## CoInTeO₆ (P312)
r²SCAN+U results
hole mass (in the ab plane): 4.5 m_e
hole mass (along c): 2.0 m_e

## C12H15F3N4O2Sn (P-1)
r²SCAN+rVV10 results
hole mass (at 6° from the normal to the bc plane): 5.9 m_e
hole mass (at 6° from [011]): 11 m_e
hole mass (at 18° from [01−1]): 41 m_e

## yttrium magnesium palladium oxide (Y₂MgPdO₆) (R3̄)
r2SCAN meta-GGA results
hole mass (in the ab plane): 1.9 m_e
hole mass (along c): 2.2 m_e

## intermetallic FrRb₂Au₃ (P4/mmm)
r2SCAN meta-GGA results
hole mass (in the ab plane): 0.23 m_e
hole mass (along c): 0.22 m_e

## ordered Sr₃BiAs₀.₅P₀.₅ (P2₁/c)
r²SCAN+rVV10 results
hole mass (at 7° from the normal to the ab plane): 0.62 m_e
hole mass (along b): 1.3 m_e
hole mass (at 7° from a): 2.4 m_e

## P₂O₃ (P2₁/c)
r²SCAN+rVV10 results
hole mass (at 11° from [101]): 1.3 m_e
hole mass (along b): 1.7 m_e
hole mass (at 7° from [10−1]): 2.1 m_e

## FrCu2Cl6 (C2/m)
r²SCAN+rVV10 results
hole mass (at 3° from c): 2.8 m_e
hole mass (at 3° from the normal to the bc plane): 16 m_e

## cesium calcium chromium hydride (CsCa₂Cr₂H₁₁) (I4/mmm)
r2SCAN meta-GGA results
hole mass (in the ab plane): 8.2 m_e

## Rb2RhS2 (Immm)
r²SCAN+rVV10 results
hole mass (along a): 0.83 m_e
hole mass (along c): 24 m_e
hole mass (along b): 27 m_e

## LiSrTa₂O₆F (Imma)
r2SCAN meta-GGA results
hole mass (along b): 2.1 m_e
hole mass (along c): 3.2 m_e
hole mass (along a): 4.5 m_e

## barium strontium lead fluoride (BaSr₂PbF₈) (I4/mmm)
r2SCAN meta-GGA results
hole mass (in the ab plane): 2.8 m_e

## magnesium manganese vanadium oxide (MgMn₂V₄O₁₂) (C2)
r²SCAN+U results
hole mass (at 15° from the normal to the ab plane): 2.8 m_e
hole mass (at 15° from a): 5.3 m_e